First-principles data

Within HSE06, near-interfacial O_i defect in an a-HfO2/a-In3GaZn2O8 stack (in amorphous HfO2, 5.9 Å away from interface 1, relaxed coordination 2 × Hf + 1 × O in charge state +2 and 3 × Hf in charge state -2) (remark: one site in one model; includes a wider rearrangement of the stack; the defect moves or rebonds away from this site; not converged with the cell's size; its depth differs with its charge; this method missed its lab check) is found to have a thermodynamic transition level ε(0/-2) relative to the valence band maximum of amorphous In3GaZn2O8 of 1.47 eV and a (0/-2) charge transition level below the CBM of amorphous In3GaZn2O8 of 0.79 eV.
Within TASK, interstitial O near the interface of amorphous Al2O3 on amorphous In3GaZn2O8 (1.3 Å into the amorphous Al2O3 from interface 1, bonded to 2 O at charge +2, bonded to 3 Al at charge -2) (remark: one site in one model; a metastable level in HSE06; the glass itself may hold the carrier; the defect moves or rebonds away from this site; its depth differs with its charge; the same calculation in HSE06 missed its lab check) is found to have a thermodynamic transition level ε(-1/-2) relative to the valence band maximum of amorphous In3GaZn2O8 of 0.41 eV.